{"formula": "zinc-blende GaP", "sg": "F-43m", "case": "substitutional copper impurity at the gallium site, charge -1, spin 1/2, about C1 symmetry, nucleus: P with 1 Cu at 2.30 Å and 3 Ga at 2.34 to 2.36 Å, 2.3 Å from the atom with the most spin", "xc": "DFT-HSE06", "remark": "the isotropic part lacks core polarization", "isotropic hfcc a(³¹P) [MHz]": 259, "³¹P dipolar HFC A_dip (A∥ = A_iso + 2A_dip) [MHz]": 82.9}